Computed values

| Crystal | Symmetry | System | Method | Remark | Result |
|---|---|---|---|---|---|
| ZrSr2O4 | Pbca, No. 61 | - | r2SCAN0 | - | formation energy per atom -3.43 eV/atom |
| PtBaRa | F-43m, No. 216 | - | r2SCAN+rVV10 | - | calculated density 8.08 g/cm³; energy relative to competing phases 30 meV atom⁻¹; atomization energy per atom 3.94 eV/atom; electronic density of states at the Fermi level N(E_F) 0.57 per eV per atom |
| Zn5CuS5I | Pmc21, No. 26 | - | r2SCAN+rVV10 | - | theoretical direct gap E_g^dir 1.24 eV |
| Zn3Pt | Pm-3m, No. 221 | - | r2SCAN+rVV10 | - | net magnetization 0.00 μ_B/atom |
| InCu6Ge | P4/mmm, No. 123 | - | DFT (r2SCAN) | - | bulk modulus B_0 136 GPa |
| AlCs2AsS | Pbam, No. 55 | - | HSE06+D3 | - | theoretical energy band gap 2.38 eV |
| Ga6AuAg2Li3O12 | C2/m, No. 12 | - | DFT (r2SCAN) | - | net magnetization 0.00 μ_B/atom |
| Mo16Mg7LiO32 | P1, No. 1 | - | r2SCAN+U | - | calculated density 5.47 g/cm³; energy relative to competing phases 10 meV atom⁻¹ |
| hafnium (Hf) | Im-3m, No. 229 | (310)-oriented surface | DFT (r2SCAN) | perhaps lowered by a distortion | surface energy 1.73 J m⁻² |
| Cs2K2Mg3F10 | Cmce | - | hybrid DFT (HSE06) | - | theoretical direct gap E_g^dir 8.54 eV |
| YNb3Se6 | P6322 | (11-20) surface | DFT (r2SCAN) | - | surface energy 0.97 J m⁻² |
| W2Re5CN2 | P-6m2 | - | DFT (r2SCAN) | - | shear modulus of elasticity 205 GPa; Young's modulus 526 GPa |